Relaxed structures from a DFT study of SiH2(NHtBu)2 adsorbed on fluorinated bixbyite In2O3(111), with 3.4 bridging F per nm²

They can include metastable forms and reference structures, such as a clean host or a free molecule. Learned potentials proposed many of the starting structures, and made any amorphous part.

A slab (C8F12H22In48N2O66Si), relaxed in r2SCAN+rVV10 with the first 43 atoms held:
159
Lattice="14.3236 0 0 -7.1618 12.4046 0 0 0 33" pbc="T T F"
F 4.151 0.143 5.001
F 12.12 3.526 5
F 5.206 8.733 5
F -0.077 6.39 5.285
F 1.662 9.144 5.285
F -1.592 9.274 5.285
O 3.451 6.006 5.653
O -3.689 6.41 5.653
O 0.231 12.391 5.653
O 8.844 3.03 5.839
O 5.36 3.228 5.839
O 7.274 6.145 5.839
O 10.521 0.148 5.889
O 2.026 3.216 5.889
O 8.93 9.039 5.889
In -1.907 5.341 6.19
In 3.485 8.084 6.189
In -1.586 11.382 6.19
In 3.672 1.929 6.34
In 7.034 1.99 6.258
In 10.812 2.217 6.339
In 9.079 5.097 6.258
In 5.365 5.315 6.258
In 6.994 8.256 6.339
In -0.003 8.269 6.433
In 1.715 5.209 6.535
In -3.512 8.311 6.535
In 1.789 11.287 6.535
In 0.351 2.24 6.654
In -5.401 10.977 6.654
In 5.042 11.591 6.654
O 1.878 0.639 6.799
O 12.827 1.309 6.797
O 6.772 10.455 6.797
O -0.246 4.362 7.107
O 3.502 10.012 7.106
O -3.265 10.432 7.107
O 5.278 0.785 7.202
O 11.001 4.179 7.202
O 5.2 7.438 7.201
O -1.668 7.31 7.318
O 1.661 7.307 7.317
O -0.001 10.191 7.318
O 7.312 2.245 8.331
O 5.455 4.942 8.325
O 8.716 5.205 8.328
O 10.554 1.847 8.536
O 3.483 2.346 8.531
O 7.447 8.214 8.532
O 1.926 4.876 8.715
O -3.912 8.287 8.704
O 1.968 11.648 8.704
O 0.298 2.031 8.837
O -5.563 11.135 8.831
O 5.261 11.648 8.828
In 2.065 0.868 9.14
In 12.543 1.351 9.132
In 6.878 10.18 9.137
In 5.423 1.293 9.204
In 10.503 4.057 9.22
In 5.573 7.064 9.201
In -0.004 4.151 9.337
In -3.576 10.327 9.306
In 3.572 10.335 9.297
In 7.164 4.133 9.369
In 8.758 1.205 9.465
In 3.825 4.219 9.46
In 1.782 6.92 9.475
In 8.899 6.979 9.464
In -2.072 7.376 9.486
In 0.268 10.487 9.469
O -0.306 6.242 9.848
O 1.897 9.029 9.769
O -1.604 9.517 9.793
O -1.918 3.377 9.94
O 5.18 9.041 9.925
O -3.253 12.373 9.913
O 6.87 0.045 10.124
O 10.8 5.944 10.143
O 3.779 6.417 10.11
O 5.596 3.047 10.382
O 8.89 3.325 10.386
O 6.995 6.032 10.383
O 12.668 0.913 11.276
O 1.676 0.963 11.275
O 7.161 10.471 11.281
O 9.109 0.834 11.465
O 3.316 4.083 11.463
O 8.985 7.528 11.465
O -3.889 10.228 11.497
O 3.622 10.657 11.501
O 0.233 3.954 11.579
O 1.554 6.977 11.765
O -1.911 7.598 11.824
O 0.375 10.2 11.808
In 2.118 9.088 11.951
In -1.776 9.676 11.973
In -1.649 2.938 12.091
In -0.314 6.087 12.074
In 5.352 9.401 12.093
In -3.643 12.349 12.075
In -7.143 12.379 12.143
In 7.324 0.007 12.314
In 3.518 6.058 12.294
In 10.821 0.155 12.435
In 1.905 2.906 12.435
In 10.556 6.453 12.367
In 8.703 9.349 12.434
In 8.967 2.974 12.465
In 5.245 3.163 12.46
In 7.239 6.3 12.463
O -2.251 4.924 12.614
O 3.794 8.137 12.763
O -1.772 11.612 12.756
O 7.059 2.119 12.882
O 8.908 5.076 12.89
O 5.441 5.235 12.889
O 3.681 1.833 12.998
O 10.891 2.209 12.986
O 6.892 8.316 13.019
F 0.137 1.781 13.335
F -5.563 11.419 13.329
F 5.496 11.49 13.314
F 1.946 11.888 13.648
F 2.197 4.69 13.692
F -4.216 8.345 13.674
H -0.316 8.713 13.851
H -1.173 3.682 14.224
Si -2.008 4.984 14.329
H -2.867 6.325 14.314
N -0.423 5.953 14.366
H 1.777 7.52 14.364
H 0.345 5.294 14.516
H -1.883 8.264 14.607
C -0.812 8.395 14.777
H 12.225 1.826 15.188
H 9.776 2.167 15.213
C -0.151 7.115 15.284
C 1.359 7.322 15.355
H -0.67 9.198 15.501
N 11.279 4.422 15.567
H 1.863 6.437 15.749
H 10.547 5.083 15.792
H 1.594 8.172 15.998
C 12.284 2.23 16.198
C 9.816 2.583 16.222
H -1.048 2.665 16.337
H 9.006 3.308 16.339
C 11.179 3.247 16.452
H -1.766 6.688 16.681
C -0.68 6.788 16.683
H 12.172 1.405 16.905
H 9.651 1.77 16.933
H -0.251 5.851 17.043
H -0.405 7.582 17.38
C 11.267 3.734 17.903
H -2.09 4.205 18.089
H 10.484 4.468 18.111
H 11.146 2.903 18.601

A slab (C8F12H22In48N2O66Si), relaxed in r2SCAN+rVV10 with the first 43 atoms held:
159
Lattice="14.3236 0 0 -7.1618 12.4046 0 0 0 33" pbc="T T F"
F 4.151 0.143 5.001
F 12.12 3.526 5
F 5.206 8.733 5
F -0.077 6.39 5.285
F 1.662 9.144 5.285
F -1.592 9.274 5.285
O 3.451 6.006 5.653
O -3.689 6.41 5.653
O 0.231 12.391 5.653
O 8.844 3.03 5.839
O 5.36 3.228 5.839
O 7.274 6.145 5.839
O 10.521 0.148 5.889
O 2.026 3.216 5.889
O 8.93 9.039 5.889
In -1.907 5.341 6.19
In 3.485 8.084 6.189
In -1.586 11.382 6.19
In 3.672 1.929 6.34
In 7.034 1.99 6.258
In 10.812 2.217 6.339
In 9.079 5.097 6.258
In 5.365 5.315 6.258
In 6.994 8.256 6.339
In -0.003 8.269 6.433
In 1.715 5.209 6.535
In -3.512 8.311 6.535
In 1.789 11.287 6.535
In 0.351 2.24 6.654
In -5.401 10.977 6.654
In 5.042 11.591 6.654
O 1.878 0.639 6.799
O 12.827 1.309 6.797
O 6.772 10.455 6.797
O -0.246 4.362 7.107
O 3.502 10.012 7.106
O -3.265 10.432 7.107
O 5.278 0.785 7.202
O 11.001 4.179 7.202
O 5.2 7.438 7.201
O -1.668 7.31 7.318
O 1.661 7.307 7.317
O -0.001 10.191 7.318
O 7.313 2.244 8.331
O 5.46 4.94 8.325
O 8.72 5.208 8.33
O 10.553 1.847 8.534
O 3.484 2.347 8.531
O 7.449 8.214 8.534
O 1.926 4.875 8.715
O -3.914 8.288 8.706
O 1.968 11.647 8.704
O 0.298 2.032 8.836
O -5.565 11.137 8.831
O 5.259 11.646 8.827
In 2.065 0.87 9.141
In 12.541 1.349 9.126
In 6.877 10.18 9.138
In 5.424 1.292 9.205
In 10.505 4.061 9.221
In 5.577 7.064 9.2
In -0.005 4.152 9.336
In -3.58 10.33 9.307
In 3.57 10.334 9.3
In 7.167 4.133 9.37
In 8.759 1.204 9.465
In 3.827 4.22 9.459
In 1.781 6.918 9.474
In 8.9 6.98 9.472
In -2.075 7.379 9.485
In 0.268 10.486 9.47
O -0.316 6.243 9.845
O 1.894 9.03 9.772
O -1.606 9.518 9.793
O -1.917 3.375 9.933
O 5.179 9.04 9.925
O -3.255 12.376 9.916
O 6.87 0.043 10.125
O 3.784 6.413 10.103
O 10.805 5.946 10.153
O 5.597 3.047 10.383
O 8.893 3.323 10.385
O 6.998 6.032 10.384
O 12.663 0.907 11.268
O 1.671 0.97 11.277
O 7.158 10.471 11.282
O 9.111 0.834 11.466
O 3.318 4.081 11.464
O 8.991 7.525 11.474
O -3.893 10.232 11.495
O 3.617 10.652 11.507
O 0.234 3.957 11.576
O 1.556 6.962 11.739
O -1.906 7.612 11.848
O 0.37 10.198 11.818
In 2.112 9.076 11.958
In -1.777 9.689 11.969
In -1.647 2.928 12.078
In -0.319 6.094 12.07
In 5.347 9.397 12.092
In -7.147 12.38 12.141
In -3.652 12.354 12.08
In 7.324 0.007 12.316
In 3.52 6.057 12.286
In 10.819 0.151 12.439
In 1.901 2.916 12.437
In 10.558 6.451 12.381
In 8.698 9.351 12.437
In 8.967 2.968 12.464
In 5.244 3.161 12.461
In 7.239 6.296 12.465
O -2.234 4.901 12.608
O 3.792 8.13 12.763
O -1.777 11.622 12.756
O 7.058 2.116 12.882
O 8.905 5.067 12.89
O 5.442 5.232 12.888
O 3.671 1.839 13.005
O 10.896 2.206 12.992
O 6.886 8.313 13.014
F 0.111 1.794 13.326
F -5.566 11.43 13.327
F 5.495 11.495 13.315
F 2.178 4.729 13.685
F -4.244 8.373 13.695
F 1.942 11.893 13.652
H 0.698 8.509 13.954
H -2.932 6.308 14.237
H -1.186 3.697 14.282
Si -2.023 4.988 14.328
N -0.474 6.005 14.366
H -1.763 8.411 14.444
H 0.315 5.365 14.505
H 1.833 7.295 14.621
C 0.983 7.94 14.849
H 9.798 2.248 15.187
H 12.234 1.904 15.313
C -0.229 7.139 15.322
C -1.425 8.075 15.428
N 11.274 4.513 15.611
H 1.287 8.665 15.606
H 10.525 5.172 15.781
H -2.284 7.602 15.904
H -1.141 8.95 16.015
C 9.775 2.673 16.193
C 12.242 2.33 16.316
H 8.958 3.397 16.255
H -1.101 2.779 16.492
C 11.121 3.344 16.498
H 0.968 5.9 16.647
C 0.074 6.527 16.693
H 9.568 1.866 16.9
H 12.105 1.52 17.035
H -0.766 5.914 17.024
H 0.243 7.311 17.433
C 11.119 3.845 17.946
H 10.33 4.587 18.096
H -2.248 4.309 18.191
H 10.945 3.022 18.642

A slab (C8F12H22In48N2O66Si), relaxed in r2SCAN+rVV10 with the first 43 atoms held:
159
Lattice="14.3236 0 0 -7.1618 12.4046 0 0 0 33" pbc="T T F"
F 4.151 0.143 5.001
F 12.12 3.526 5
F 5.206 8.733 5
F -0.077 6.39 5.285
F 1.662 9.144 5.285
F -1.592 9.274 5.285
O 3.451 6.006 5.653
O -3.689 6.41 5.653
O 0.231 12.391 5.653
O 8.844 3.03 5.839
O 5.36 3.228 5.839
O 7.274 6.145 5.839
O 10.521 0.148 5.889
O 2.026 3.216 5.889
O 8.93 9.039 5.889
In -1.907 5.341 6.19
In 3.485 8.084 6.189
In -1.586 11.382 6.19
In 3.672 1.929 6.34
In 7.034 1.99 6.258
In 10.812 2.217 6.339
In 9.079 5.097 6.258
In 5.365 5.315 6.258
In 6.994 8.256 6.339
In -0.003 8.269 6.433
In 1.715 5.209 6.535
In -3.512 8.311 6.535
In 1.789 11.287 6.535
In 0.351 2.24 6.654
In -5.401 10.977 6.654
In 5.042 11.591 6.654
O 1.878 0.639 6.799
O 12.827 1.309 6.797
O 6.772 10.455 6.797
O -0.246 4.362 7.107
O 3.502 10.012 7.106
O -3.265 10.432 7.107
O 5.278 0.785 7.202
O 11.001 4.179 7.202
O 5.2 7.438 7.201
O -1.668 7.31 7.318
O 1.661 7.307 7.317
O -0.001 10.191 7.318
O 7.278 2.277 8.34
O 8.712 5.23 8.349
O 5.447 4.97 8.375
O 10.529 1.83 8.518
O 3.489 2.391 8.559
O 7.468 8.198 8.559
O 1.959 4.888 8.73
O -3.914 8.271 8.716
O 1.937 11.632 8.7
O 0.29 2.023 8.815
O -5.561 11.146 8.801
O 5.254 11.651 8.809
In 2.065 0.878 9.122
In 12.529 1.35 9.127
In 6.884 10.189 9.11
In 5.413 1.332 9.206
In 10.473 4.012 9.188
In 5.607 7.062 9.221
In -0.002 4.136 9.297
In -3.56 10.346 9.263
In 3.562 10.339 9.283
In 7.158 4.167 9.409
In 8.726 1.186 9.451
In 1.8 6.927 9.479
In -2.039 7.403 9.467
In 0.229 10.469 9.494
In 3.815 4.239 9.588
In 8.919 6.991 9.55
O -0.279 6.249 9.788
O 1.885 9.023 9.788
O -1.631 9.507 9.836
O -1.943 3.384 9.924
O 5.185 9.044 9.888
O -3.255 12.403 9.874
O 6.854 0.05 10.111
O 10.858 5.9 10.073
O 3.799 6.436 10.173
O 5.569 3.085 10.443
O 8.87 3.293 10.367
O 7.062 6.078 10.489
O 12.63 0.921 11.24
O 1.639 0.961 11.249
O 7.187 10.497 11.224
O 0.282 3.895 11.442
O -3.961 10.275 11.352
O 3.63 10.695 11.435
O 9.106 0.802 11.453
O 3.318 4.169 11.672
O 9.198 7.45 11.653
O 1.523 6.977 11.838
O -1.867 7.529 11.826
O 0.314 10.168 11.826
In -0.284 5.979 11.969
In 2.103 9.168 11.968
In 5.401 9.463 12.03
In -3.668 12.32 12.029
In -1.663 2.984 12.088
In -1.954 9.596 12.093
In 7.144 12.388 12.101
In 10.773 6.121 12.204
In 0.138 12.334 12.298
In 10.842 0.158 12.41
In 1.865 2.827 12.426
In 8.972 2.851 12.432
In 3.537 6.201 12.351
In 8.8 9.376 12.433
In 5.239 3.058 12.532
In 7.468 6.315 12.6
O 3.821 8.276 12.729
O -1.818 11.571 12.732
O 9.101 4.932 12.823
O -1.912 4.961 12.788
O 7.072 2.022 12.871
O 5.557 5.242 12.934
O 3.652 1.758 12.951
O 10.913 2.201 13.001
O 6.98 8.414 12.967
F -0.076 1.799 13.272
F -5.576 11.449 13.295
F 5.499 11.464 13.285
F -3.686 8.996 13.565
F 1.988 11.778 13.588
F 1.558 4.029 14.045
H 1.782 7.758 14.327
H 5.354 3.575 14.533
H 3.044 4.878 14.493
N 3.637 5.724 14.578
Si 5.366 5.14 14.729
H 9.481 6.728 14.677
H 1.008 6.215 14.786
N 6.825 6.262 14.837
H 6.519 7.237 14.753
C 1.623 7.047 15.14
H 8.747 4.414 15.156
H 4.095 8.3 15.171
H 8.668 8.121 15.422
C 8.993 7.091 15.586
C 2.962 6.528 15.664
H 1.086 7.561 15.939
C 7.819 6.189 15.958
C 8.297 4.746 16.094
C 3.85 7.701 16.052
H 5.353 4.865 16.208
H 7.476 4.077 16.36
H 9.744 7.1 16.378
H 4.768 7.353 16.523
H 2.042 4.789 16.571
H 3.332 8.338 16.77
H 9.052 4.677 16.878
C 2.68 5.624 16.868
H 6.911 7.732 17.19
H 3.603 5.228 17.288
C 7.228 6.69 17.278
H 6.377 6.086 17.591
H 2.164 6.194 17.643
H 7.987 6.639 18.061

A slab (C8F12H22In48N2O66Si), relaxed in r2SCAN+rVV10 with the first 43 atoms held:
159
Lattice="14.3236 0 0 -7.1618 12.4046 0 0 0 33" pbc="T T F"
F 4.151 0.143 5.001
F 12.12 3.526 5
F 5.206 8.733 5
F -0.077 6.39 5.285
F 1.662 9.144 5.285
F -1.592 9.274 5.285
O 3.451 6.006 5.653
O -3.689 6.41 5.653
O 0.231 12.391 5.653
O 8.844 3.03 5.839
O 5.36 3.228 5.839
O 7.274 6.145 5.839
O 10.521 0.148 5.889
O 2.026 3.216 5.889
O 8.93 9.039 5.889
In -1.907 5.341 6.19
In 3.485 8.084 6.189
In -1.586 11.382 6.19
In 3.672 1.929 6.34
In 7.034 1.99 6.258
In 10.812 2.217 6.339
In 9.079 5.097 6.258
In 5.365 5.315 6.258
In 6.994 8.256 6.339
In -0.003 8.269 6.433
In 1.715 5.209 6.535
In -3.512 8.311 6.535
In 1.789 11.287 6.535
In 0.351 2.24 6.654
In -5.401 10.977 6.654
In 5.042 11.591 6.654
O 1.878 0.639 6.799
O 12.827 1.309 6.797
O 6.772 10.455 6.797
O -0.246 4.362 7.107
O 3.502 10.012 7.106
O -3.265 10.432 7.107
O 5.278 0.785 7.202
O 11.001 4.179 7.202
O 5.2 7.438 7.201
O -1.668 7.31 7.318
O 1.661 7.307 7.317
O -0.001 10.191 7.318
O 7.305 2.257 8.319
O 5.48 4.97 8.34
O 8.737 5.263 8.349
O 10.55 1.838 8.515
O 3.494 2.35 8.527
O 7.454 8.212 8.582
O 1.954 4.876 8.695
O -3.92 8.285 8.739
O 1.961 11.647 8.696
O 0.292 2.022 8.815
O -5.567 11.136 8.842
O 5.262 11.646 8.832
In 2.067 0.88 9.129
In 12.533 1.363 9.121
In 5.425 1.297 9.203
In 10.49 4.068 9.206
In 5.597 7.07 9.223
In 6.878 10.184 9.154
In 0.009 4.136 9.296
In -3.582 10.331 9.312
In 3.556 10.338 9.289
In 8.753 1.207 9.444
In 7.186 4.152 9.366
In 3.843 4.226 9.456
In 1.792 6.916 9.462
In -2.062 7.396 9.491
In 0.262 10.495 9.461
In 8.909 7.009 9.608
O -0.293 6.24 9.763
O 1.879 9.024 9.776
O -1.613 9.549 9.782
O -1.932 3.405 9.91
O 5.169 9.059 9.928
O -3.26 12.371 9.919
O 6.874 0.049 10.117
O 3.784 6.437 10.123
O 10.814 5.941 10.176
O 8.891 3.291 10.345
O 5.615 3.052 10.372
O 7.045 6.046 10.441
O 1.666 1.009 11.241
O 12.645 0.955 11.245
O 7.16 10.465 11.346
O 9.114 0.828 11.45
O 3.339 4.082 11.448
O 0.285 3.911 11.461
O -3.885 10.217 11.541
O 3.561 10.687 11.486
O 9.055 7.522 11.694
O 1.502 6.948 11.788
O -1.83 7.615 11.78
O 0.364 10.212 11.818
In -0.324 6.006 11.953
In 2.061 9.065 11.961
In -1.758 9.674 11.967
In -0.005 0.05 12.1
In -1.682 3.027 12.073
In 5.244 9.485 12.063
In -3.654 12.372 12.076
In 3.515 6.053 12.312
In 0.155 12.401 12.315
In 10.828 0.185 12.442
In 1.905 2.932 12.411
In 8.969 2.866 12.428
In 5.234 3.141 12.45
In 10.705 6.207 12.378
In 8.718 9.425 12.489
In 7.334 6.13 12.551
O -1.928 4.983 12.747
O -1.784 11.615 12.742
O 9.027 4.903 12.805
O 3.735 8.151 12.759
O 7.039 2.08 12.872
O 5.441 5.189 12.884
O 6.644 8.205 12.926
O 3.658 1.843 13.009
O 10.916 2.222 13
F 0.035 1.901 13.295
F -5.531 11.646 13.262
F 5.463 11.565 13.278
F 2.159 4.756 13.617
F 1.936 11.921 13.642
F -3.571 7.295 14.1
H 7.567 6.747 14.399
H 9.285 8.073 14.548
Si 6.891 8.247 14.636
N 8.632 8.869 14.651
H -3.826 10.957 14.656
H 6.251 9.613 14.761
H -3.112 9.363 15.03
H 4.395 5.527 15.149
H 6.764 4.916 15.354
C -3.736 10.175 15.41
H -6.247 11.455 15.452
C -5.109 9.636 15.814
N 5.968 7.609 15.927
C 4.369 5.778 16.211
H 5.323 8.311 16.271
H -3.238 10.616 16.275
C -6.019 10.769 16.267
C 6.81 5.296 16.375
H 3.575 6.51 16.378
H 7.811 5.696 16.551
C 5.729 6.339 16.64
H -4.258 7.82 16.648
H 7.367 10.389 16.673
H 4.119 4.873 16.77
C -4.927 8.627 16.954
H 6.655 4.452 17.05
H -5.512 11.33 17.054
H 8.435 8.2 17.241
H -4.497 9.124 17.826
C 5.701 6.655 18.139
H 4.948 7.416 18.359
H 6.671 7.029 18.472
H 5.456 5.763 18.719

A slab (C8F12H22In48N2O66Si), relaxed in r2SCAN+rVV10 with the first 43 atoms held:
159
Lattice="14.3236 0 0 -7.1618 12.4046 0 0 0 33" pbc="T T F"
F 4.151 0.143 5.001
F 12.12 3.526 5
F 5.206 8.733 5
F -0.077 6.39 5.285
F 1.662 9.144 5.285
F -1.592 9.274 5.285
O 3.451 6.006 5.653
O -3.689 6.41 5.653
O 0.231 12.391 5.653
O 8.844 3.03 5.839
O 5.36 3.228 5.839
O 7.274 6.145 5.839
O 10.521 0.148 5.889
O 2.026 3.216 5.889
O 8.93 9.039 5.889
In -1.907 5.341 6.19
In 3.485 8.084 6.189
In -1.586 11.382 6.19
In 3.672 1.929 6.34
In 7.034 1.99 6.258
In 10.812 2.217 6.339
In 9.079 5.097 6.258
In 5.365 5.315 6.258
In 6.994 8.256 6.339
In -0.003 8.269 6.433
In 1.715 5.209 6.535
In -3.512 8.311 6.535
In 1.789 11.287 6.535
In 0.351 2.24 6.654
In -5.401 10.977 6.654
In 5.042 11.591 6.654
O 1.878 0.639 6.799
O 12.827 1.309 6.797
O 6.772 10.455 6.797
O -0.246 4.362 7.107
O 3.502 10.012 7.106
O -3.265 10.432 7.107
O 5.278 0.785 7.202
O 11.001 4.179 7.202
O 5.2 7.438 7.201
O -1.668 7.31 7.318
O 1.661 7.307 7.317
O -0.001 10.191 7.318
O 7.28 2.271 8.353
O 5.453 4.962 8.362
O 8.77 5.268 8.383
O 10.526 1.851 8.533
O 3.48 2.366 8.573
O 7.475 8.218 8.572
O 1.953 11.64 8.715
O 0.281 2.031 8.829
O 1.922 4.904 8.752
O -3.884 8.242 8.75
O -5.549 11.125 8.841
O 5.255 11.64 8.822
In 2.055 0.866 9.126
In 12.529 1.341 9.076
In 6.879 10.196 9.125
In 5.4 1.311 9.213
In 10.469 4.054 9.201
In 5.617 7.087 9.187
In -0.028 4.166 9.285
In -3.576 10.313 9.322
In 3.57 10.333 9.287
In 8.736 1.195 9.447
In 7.156 4.163 9.376
In -2.022 7.316 9.409
In 3.806 4.232 9.537
In 1.774 6.941 9.481
In 0.255 10.479 9.466
In 8.913 7.025 9.585
O 1.881 9.029 9.813
O -1.961 3.395 9.901
O 5.185 9.049 9.937
O -1.594 9.393 9.904
O -3.26 12.363 9.942
O 6.848 0.04 10.13
O -0.299 6.265 10.054
O 3.808 6.451 10.089
O -3.396 5.917 10.306
O 5.546 3.092 10.43
O 8.869 3.339 10.384
O 7.048 6.079 10.434
O 12.61 0.874 11.223
O 1.65 0.993 11.27
O 7.182 10.491 11.288
O 0.23 3.811 11.41
O 9.1 0.859 11.475
O -3.877 10.217 11.534
O 3.612 10.696 11.488
O 3.259 4.228 11.642
O 9.144 7.494 11.684
O 0.369 10.257 11.842
O 1.669 6.99 11.877
In 12.653 2.886 11.962
In 2.133 9.154 11.979
In -1.766 9.814 12
In 14.31 0.004 12.12
In 5.375 9.469 12.082
In -3.689 12.376 12.106
In 3.738 6.235 12.211
In 7.303 0.033 12.323
In 0.082 5.78 12.274
In 10.823 0.177 12.443
In 1.859 2.864 12.421
In 8.92 2.881 12.433
In 10.557 6.114 12.401
In 5.223 3.18 12.512
In 7.279 6.317 12.514
In 8.687 9.405 12.488
O -1.822 7.809 12.697
O 3.836 8.248 12.82
O -1.8 11.715 12.812
O 7.018 2.107 12.924
O -1.891 4.917 12.879
O 8.882 4.943 12.92
O 3.632 1.875 13.032
O 10.916 2.286 12.992
O 5.498 5.258 12.953
O 6.887 8.322 12.99
F -0.072 1.851 13.303
F 5.491 11.515 13.326
F -5.564 11.577 13.309
F 1.171 4.48 13.721
F 1.979 11.928 13.677
H -1.987 4.708 13.821
H 0.753 8.931 13.941
F -4.625 9.065 14.243
Si -1.81 7.646 14.332
H 2.358 6.683 14.419
H -3.984 7.667 14.524
N -3.351 6.825 14.596
N -0.35 6.804 14.787
H 10.728 4.105 14.974
C 0.958 8.914 15.014
H -1.814 8.975 14.972
H 8.629 5.463 15.071
H -0.428 5.856 15.142
H 1.987 9.237 15.177
C 2.021 6.692 15.454
H 0.299 9.661 15.457
C 0.738 7.505 15.574
H -2.132 4.658 15.846
C 11.094 4.674 15.833
H 1.876 5.66 15.775
C 10.547 6.097 15.846
H 8.617 7.083 15.816
C 9.02 6.069 15.888
H 2.804 7.152 16.058
H 10.775 4.141 16.73
H 8.687 5.636 16.833
H -2.173 6.847 17.109
C -3.262 6.854 17.069
C 0.354 7.606 17.05
H -3.609 7.89 17.053
H -0.543 8.211 17.186
H 0.187 6.615 17.482
H 1.164 8.081 17.607
H -3.63 6.384 17.983

The free adsorbate (C8H22N2Si), relaxed in r2SCAN+rVV10:
33
C8H22N2Si
Si -0.386 -0.099 -1.636
H -0.087 -1.297 -2.468
H -1.134 0.912 -2.424
C 0.574 2.747 -0.647
C 1.585 1.623 -0.434
C 1.65 1.275 1.058
C 2.963 2.077 -0.915
N 1.182 0.454 -1.226
H 0.875 3.632 -0.084
H 0.506 3.012 -1.703
H -0.419 2.452 -0.3
H 2.353 0.456 1.229
H 1.976 2.133 1.651
H 0.666 0.961 1.411
H 3.31 2.942 -0.346
H 2.929 2.342 -1.972
H 3.697 1.276 -0.786
H 1.931 -0.215 -1.33
C -0.142 -2.185 0.714
C -1.538 -1.585 0.554
C -2.055 -1.125 1.917
C -2.483 -2.643 -0.026
N -1.472 -0.422 -0.342
H 0.249 -2.535 -0.244
H 0.553 -1.452 1.124
H -0.183 -3.042 1.388
H -1.381 -0.385 2.351
H -3.044 -0.669 1.818
H -2.141 -1.967 2.608
H -2.126 -2.975 -1.003
H -3.486 -2.229 -0.154
H -2.557 -3.513 0.631
H -2.367 0.042 -0.413
